Formula & Space group & Case & measured & Theory & Work function φ [eV] \\
\hline
(221)-oriented Fe3GeH surface & Pm-3m & - & - & DFT (r2SCAN) & 4.45 \\
SnTeSe & P21/m & (10-1) surface & - & r²SCAN+rVV10 & 4.74 \\
(11-21)-oriented Zr3O surface & P63/mcm & - & - & DFT (r2SCAN) & 3.63 \\
(110)-oriented MoAl12 surface & Im-3 & - & - & DFT (r2SCAN) & 4.02 \\
(101)-oriented CaPm2TlN surface & P4/mmm & - & - & r²SCAN+rVV10 & 2.40 \\
(110)-oriented Fe2MnGe surface & P4/mmm & - & - & DFT (r2SCAN) & 4.01 \\
(110)-oriented NbWMn2 surface & Fm-3m & spin-paired calculation & - & DFT (r2SCAN) & 4.56 \\
(110)-oriented MnN surface & F-43m & - & - & DFT (r2SCAN) & 4.51 \\
(110)-oriented CsCl-type RuGa surface & - & - & - & DFT (r2SCAN) & 4.73 \\
Ni3SnN & Pm-3m & (210) surface, no spin & - & DFT (r2SCAN) & 4.53 \\
(210)-oriented Pa2ZnSi2 surface & P4/mbm & - & - & DFT (r2SCAN) & 4.02 \\
(112)-oriented Sc3PtC4 surface & Immm & - & - & DFT (r2SCAN) & 3.49 \\
InSn3Sb & Imma & (015) surface & - & r²SCAN+rVV10 & 4.32 \\
(30-31)-oriented MnCo3 surface & P63/mmc & - & - & DFT (r2SCAN) & 4.23 \\
Ti5N4 & I4/m & (130) surface & - & DFT (r2SCAN) & 2.98 \\
(111)-oriented CoAl2 surface & Fm-3m & spin-paired calculation & - & DFT (r2SCAN) & 4.30 \\
YCrRu & Imma & (001) surface & - & DFT (r2SCAN) & 3.52 \\
(100)-oriented V5GaSb2 surface & I4/mcm & - & - & DFT (r2SCAN) & 3.86 \\
(102)-oriented ThAgSbO surface & P4/nmm & - & - & DFT (r2SCAN) & 3.31 \\
Co2ZrGe & Fm-3m & (331) surface & - & DFT (r2SCAN) & 4.10 \\
(100)-oriented CrS2 surface & I-42d & - & - & r²SCAN+rVV10 & 5.74 \\
(11-20)-oriented Li3In3Sn5 surface & R3m & - & - & r²SCAN+rVV10 & 4.08 \\
(100)-oriented VRu3Si2 surface & Cmcm & - & - & DFT (r2SCAN) & 4.73 \\
hexagonal Mn3Ge & P63/mmc & (0001) surface & - & DFT (r2SCAN) & 4.20 \\
Ca5P3 & Cmcm & (110) surface & - & r²SCAN+rVV10 & 2.13 \\
VCoAl2 & P4/mmm & (110) surface & - & DFT (r2SCAN) & 4.47 \\
(11-20)-oriented Fe6InSn surface & P-6m2 & - & - & DFT (r2SCAN) & 4.15 \\
(101)-oriented tetragonal Cr2B surface & - & spin-paired calculation & Cr2B (phase not stated): work function 2.58 eV (298 K) & DFT (r2SCAN) & 4.25 \\
(110)-oriented VN surface & I4/mmm & - & VN (Fm-3m): work function 3.56 eV & DFT (r2SCAN) & 3.55 \\
(210)-oriented WRe3 surface & P42/mmc & - & - & DFT (r2SCAN) & 4.81 \\
(10-12)-oriented Ti2Mn3Al surface & P63/mmc & spin-paired calculation & - & DFT-PBEsol & 4.11 \\
(10-10)-oriented GaSnSb surface & P63mc & - & - & r²SCAN+rVV10 & 4.39 \\